compound & symmetry & case & method & remark & result \\
\hline
HfMoN2 & P-6m2 & - & PBE & - & density of states within about 0.2 eV of the Fermi energy 0.627 states/eV per atom; mean Fermi velocity ⟨v$_F$⟩ 2.648 10⁵ m/s; Hill shear modulus 121.2 GPa; VRH Young's modulus 318.5 GPa; elastic tensor component C$_{11}$ 464.3 GPa; elastic tensor component C$_{12}$ 183.1 GPa \\
HfSnS$_2$Se$_2$ & P3m1, #156 & -1.5% biaxial strain in the (0001) plane & PBE+D3(BJ) & - & strain energy 5.001 meV per atom; ⟨σ$_∥$⟩ (tension positive) -2.324 GPa \\
PtS & P42/mmc & - & PW91 & without LO-TO splitting & highest phonon wavenumber at q = 0 (without LO–TO splitting) 455 cm⁻¹ \\
HAuO$_2$ & Pmn2$_1$, #31 & at 10 GPa & PBE & - & cell volume per atom 9.6 Å³/atom \\
Ti$_2$N$_2$O & Cmc2$_1$, #36 & - & PBE+U & - & electron effective mass 0.90 m0 \\
ThPt$_2$Ge$_2$ & P4/nmm, #129 & +2% biaxial strain in the (001) plane & AM05 & - & density of states within about 0.2 eV of the Fermi energy 0.423 states/eV per atom \\
CdAs$_2$O$_6$ & P$\bar{3}$1m, #162 & +2% biaxial strain in the (0001) plane & PBEsol & - & (0001) out-of-plane strain -1.719 % \\
ReSTe & P$\bar{6}$m2, #187 & at 2 GPa & r2SCAN+rVV10 & - & density of states within about 0.2 eV of the Fermi energy 0.811 states/eV per atom \\